Simulation summary

formula & space group & system & functional & remark & result \\
\hline
ZrC2 & I41/amd & on the lattice of ZrO2 & revTPSS & - & calculated band gap 0.00 eV \\
Zn$_{2}$Ca & P6/mmm, no. 191 & -2% biaxial strain in the (0001) plane & DFT-PBE & doubtful & total energy per atom referenced to zero strain 2.645 meV atom⁻¹ \\